DFT results

tetragonal ordered BeSe0.5Te0.5 (space group No. 122), Bi substitutional on Te, 1/16 substitution by DFT (r2SCAN) => total magnetic moment per cell 1 μB, highest spin moment of any atom 0.185 μB
tetragonal BeCdO2 (space group No. 122), N substitutional on O, dopant: N, 5% by r²SCAN+D3(BJ) => total magnetic moment per cell 1 μB, highest spin moment of any atom 0.532 μB
rhombohedral Y3ScO6 (space group No. 148), Au substitutional on Sc (site 1 of 2), 1/4 substitution by MGGAC => total magnetic moment per cell 2.001 μB, highest spin moment of any atom 0.961 μB
sellaite (MgF2), O substitutional on F, dopant: O, 3.12% by DFT (r2SCAN) => total magnetic moment per cell 1 μB, highest spin moment of any atom 0.806 μB
MnPt2Se6, neutral Se-on-Pt antisite in a sheet, 27-atom cell by DFT-PBEsol => total magnetic moment per cell 9 μB, highest spin moment of any atom 2.998 μB
rutile VO2 (space group P42/mnm), Si substituting for O, 6.25% Si by hybrid DFT (HSE06) (remark: doubtful: the cell's symmetry or starting geometry may have kept it from a lower structure) => total magnetic moment per cell 8 μB, highest spin moment of any atom 1.449 μB
Na2HSI (space group P21/m), neutral I vacancy, 40-atom cell by DFT-PBEsol (remark: doubtful: the moment doesn't fit the electron count, so bands are partly filled on this k-mesh) => total magnetic moment per cell 0.889 μB, highest spin moment of any atom 0.014 μB
Mo3VS6Se2 (space group P-6m2), neutral H interstitial, 36-atom cell by DFT (r2SCAN) => total magnetic moment per cell 2 μB, highest spin moment of any atom 0.565 μB
trigonal SrRhCoO6 (space group No. 149), neutral O interstitial, supercell size: 27 atoms by HSE12s => total magnetic moment per cell 10 μB, highest spin moment of any atom 1.225 μB
rhombohedral Sr2YAsO6 (space group No. 148), neutral interstitial Li, supercell size: 30 atoms by DFT-PBEsol (remark: doubtful: the moment doesn't fit the electron count, so bands are partly filled on this k-mesh) => total magnetic moment per cell 0.713 μB, highest spin moment of any atom 0.160 μB
Lu2AlNbO7 (space group Cm), neutral Lu vacancy, 33-atom cell by hybrid DFT (HSE06) (remark: doubtful: two programs disagree under PBEsol) => total magnetic moment per cell 3 μB
cubic K4MnCl6 (space group No. 229), I substitutional on Cl, 1/18 substitution by DFT (r2SCAN) => total magnetic moment per cell 15 μB, highest spin moment of any atom 4.571 μB